Calculated properties

Within DFT (r2SCAN), the (331) surface of L21 Ir₂MnAl is found to have a workfunction of 4.85 eV.
Sr₅LaAlHf₃Ge₂O₁₈ (P3) was studied in DFT (r2SCAN), where its cell volume per atom equals 12.3 Å³ per atom.
CsTaO₃ (P2₁/c) was studied in r²SCAN+rVV10, where its cell volume per atom equals 18.6 Å³ per atom.
The (112) surface of Cs3MgI5 (I4/mcm) was studied in r²SCAN+rVV10, where its surface energy per unit area equals 0.22 J/m².
ThGe (P6₃/mmc) was studied in DFT (r2SCAN), where its total magnetic moment per atom equals 0.00 μB/atom.
Within hybrid DFT (HSE06), WSi₂N₄ (P6₃/mmc) is found to have a computed band gap of 2.97 eV.
KSiB₅ (P4mm) was studied in r²SCAN+rVV10, where its cell volume per atom equals 12.4 Å³ per atom.
Within DFT (r2SCAN), the (112) surface of PbSeO₄ (I4₁/a) is found to have a surface energy per unit area of 0.38 J/m².